Simulation summary

m-ZrO2 (001) slab in vacuum (P21/c, 6 cation layers), (2×1) slab cell, clean, 2 Al-for-Zr substitution and 1 V_O per 54 Å² surface unit cell, dopants in the surface cation plane
functional: PBEsol on r2SCAN+rVV10 geometries
remark: the same calculation in r2SCAN+rVV10 missed its lab check; the doped film is only metastable with the dopants in the middle
E(Al in the given layer) − E(Al at the film center): -0.792 eV per Al

freestanding (110)-oriented rutile TiO2 (P42/mnm) film 6 cation layers thick, 2×1, bare, 2 Al for Ti and 1 O vacancy per cell (38 Å²), dopants in the cation layer just beneath the outermost one
functional: r2SCAN+rVV10
remark: this method missed its lab check
E(Al in the given layer) − E(Al at the film center): 0.032 eV per Al

antipolar Pbca HfO2 (001) slab in vacuum (6 cation layers), hkl for a 10.0 × 5.2 × 5.0 Å cell, adsorbate-free, 2 Hf → Al substitution + 1 O vacancy per 52 Å² cell, Al in cation layer 1 from the surface
functional: PBEsol on r2SCAN+rVV10 geometries
remark: the same calculation in r2SCAN+rVV10 missed its lab check; the doped film is only metastable with the dopants in the middle
E(Al in the given layer) − E(Al at the film center): -1.188 eV per Al